Computed values

| crystal | space group | theory | ΔE_f [eV/atom] |
|---|---|---|---|
| rhombohedral Sn2SeS3 | R-3m, no. 166 | r2SCAN+rVV10 | -0.49 |
| triclinic Bi3AsO7 | P-1, no. 2 | DFT (r2SCAN) | -1.31 |
| hexagonal Hf6GeSb2 | P-62m, no. 189 | DFT (r2SCAN) | -0.60 |
| Rh3PdPt4 | I4/mmm | DFT (r2SCAN) | -0.02 |
| tetragonal TiNi2ZnAl4 | I4/mmm, no. 139 | DFT (r2SCAN) | -0.53 |
| tetragonal Sc2MgIn2 | P4/mbm, no. 127 | DFT (r2SCAN) | -0.39 |
| Pd3Bi2S2 | C2/m | DFT (r2SCAN) | -0.38 |
| tetragonal Sr2Ge2Sb | P4/mbm, no. 127 | r2SCAN+rVV10 | -0.70 |
| tetragonal FePdAu2 | P4/mmm, no. 123 | DFT (r2SCAN) | -0.03 |
| monoclinic LiMo2O4 | C2/c, no. 15 | r2SCAN+U | -2.02 |
| orthorhombic MnPdRhS4 | Imma, no. 74 | DFT (r2SCAN) | -0.64 |
| trigonal Cs3Sb2I9 | P-3m1, no. 164 | r2SCAN+rVV10 | -1.03 |
| K4PaTa3O12 | Im-3m | DFT (r2SCAN) | -3.00 |
| monoclinic Zr2Te3 | C2/m, no. 12 | r2SCAN+rVV10 | -1.03 |
| orthorhombic Sc2Rh3Pt3 | Pmmm, no. 47 | DFT (r2SCAN) | -0.91 |
| monoclinic La6Ir3In | P21/m, no. 11 | DFT (r2SCAN) | -0.71 |